Simulation summary

alpha-quartz-type FePO$_4$
functional: r²SCAN+U
ρ: 3.02 g/cm3
decomposition energy (negative if stable): 16 meV atom⁻¹
lab value: density 3.05 g/cm³ (α, 298 K, average of five determinations, crystal structure)